{"formula": "La2CdPtO6", "sg": "#148", "case": "[1-100] axis strained by +2.4%, remaining dimensions unchanged", "xc": "r2SCAN", "calculated bandgap [eV]": 2.07}
{"formula": "IrPt", "sg": "I41/amd", "xc": "HSE06", "calculated bandgap [eV]": 0.00}